{"compound": "CH₃ adsorbed on Mo(110) with a precoverage of 12.5 CO nm⁻²", "system": "1.12 nm² of surface per periodic cell", "method": "rev-vdW-DF2", "shortest bond from adsorbate C to surface Mo [Å]": 2.29, "shortest bond from adsorbate H to surface Mo [Å]": 2.13, "longest C-H bond length within the adsorbate [Å]": 1.13}